First-principles data

At the LAK on r2SCAN geometries level, a Ga atom (bonded to 4 O; 3.50 Å from the defect) at interstitial H (charge -1; as H on metal; nearest metals Zn at 1.6 Å, Zn at 1.8 Å, Ga at 2.6 Å, Zn at 2.7 Å and In at 3.2 Å) in a-InGaZnO4 (remark: such values missed their lab check; a learned potential made the glass; usually not the lowest form at this charge; the sign means little, as η is near 1) shows a quadrupole coupling C_Q of ⁷¹Ga of -17.2 MHz.